Simulation summary

Formula & Symmetry & Case & Method & Remark & Result \\
\hline
La₂YFe₂RuSi₆ & C2/m & - & r2SCAN & - & formation enthalpy -0.6 eV/atom \\
BaIrPdO6 & P312 & -2.4% biaxial strain in the (0001) plane & r2SCAN & - & lowest ω_opt(Γ) (< 0 if imaginary) 86.58 cm⁻¹ \\
Gd₂La₂ON₃ & Pm & - & HSE06 & - & formation enthalpy -1.9 eV/atom \\
SnSi₂CGe₂ & Imm2 & - & r2SCAN & - & cell parameter a 3.690 Å; unit-cell parameter b 3.827 Å; lattice parameter c 16.33 Å; ρ_calc 4.784 g/cm3; avg. NN distance rNN 2.242 Å \\
Cd₄PbS₄Se & R3m & - & HSE06 & - & formation enthalpy -0.7 eV/atom \\
Ni₂SnIn & P4/mmm & - & r2SCAN & - & lowest ω_opt(Γ) (< 0 if imaginary) 42.16 cm⁻¹ \\
CaPb2F6 & Immm & on the lattice of SrPb2F6 & r2SCAN & without LO-TO splitting & highest optical phonon frequency at Γ 315 cm⁻¹ \\
cubic titanium trialuminide & - & ε_biax = +1% in the (001) plane, all other strains zero & EAM (force field) & - & lowest ω_opt(Γ) (< 0 if imaginary) 216.3 cm⁻¹ \\
Ti₂Mo & C2/m & - & PET-OMat-S (machine-learned potential) & - & mean atomic volume 17 A^3/atom \\
Mn₂CdZnO₄ & I4̄2m & - & PBEsol+DMFT & not the ground state & computed energy band gap 1.4 eV \\
Ba₂WO₅ & Pnma & +3% [001] uniaxial strain, lateral dimensions fixed & PBEsol & - & energy difference ΔE with respect to the unstrained lattice 6.082 meV/atom; uniaxial stress (tension positive) 4.061 GPa \\
GeSi₁₀C & P3m1 & - & PET-OMat-S (machine-learned potential) & - & lowest ω_opt(Γ) (< 0 if imaginary) 66.51 cm⁻¹ \\
SrCaZrPbO₆ & R3 & +1.6% axial strain in the [11̄00] direction & r2SCAN & - & energy difference ΔE with respect to the unstrained lattice 2.031 meV/atom; uniaxial stress (tension positive) 2.895 GPa \\
Ru₂Si & Fm3̄m & - & PBEsol+SOC & - & electronic density of states near the Fermi level (within about 0.2 eV) 1.096 states/eV per atom \\
Na₂AuCoO₄ & Cm & +0.75% equibiaxial strain in (100) & HSE12s & - & mean atomic volume 14 A^3/atom \\
CoPd5 & P-62m & +2.25% biaxial strain in the (10-10) plane & LDA & - & electronic density of states near the Fermi level (within about 0.2 eV) 1.511 states/eV per atom; spin polarization ratio near the Fermi energy -65.08 %; largest on-site spin moment 2.120 Bohr magnetons \\
Ba₂Bi₂O₂S₃ & C2/m & - & MACE-MPA-0 (machine-learned potential) & - & mean atomic volume 26 A^3/atom \\
VCu₅ & Cmmm & - & PBEsol & not the ground state; without LO-TO splitting & highest optical phonon frequency at Γ 263 cm⁻¹ \\
GeSi5C2 & Amm2 & at 3 GPa & GFN1-xTB (tight binding) & - & electronic density of states near the Fermi level (within about 0.2 eV) 0.151 states/eV per atom \\
FeAs₂O & Pmc2₁ & -3.6% axial strain in the [100] direction & r2SCAN+D3(BJ) & - & highest Γ-point phonon frequency of the simulation cell 576.3 cm⁻¹; largest on-site spin moment 3.154 Bohr magnetons; energy difference ΔE with respect to the unstrained lattice 9.948 meV/atom; uniaxial stress (tension positive) -4.703 GPa \\
Co₂HfSi₂ & I4/mmm & - & r2SCAN & - & formation enthalpy -0.7 eV/atom \\
InGaTe₂ & P3m1 & - & rVV10 & - & lowest ω_opt(Γ) (< 0 if imaginary) 18.03 cm⁻¹ \\
CuAuSn & I4mm & - & r2SCAN & - & mean atomic volume 18 A^3/atom \\
Au₂ZnGeTe₂Se₂ & P1 & - & r2SCAN & - & mean atomic volume 28 A^3/atom \\